First-principles data

Task: estimate the hybrid DFT (HSE06) result for neutral Ag on the Au site (site 1 of 4) in Ag<sub>3</sub>Au<sub>7</sub> in P-1 (periodic cell with 30 atoms).
Answer: D(E) averaged from about 0.4 eV below to about 0.4 eV above E<sub>F</sub> 0.216 states/eV per atom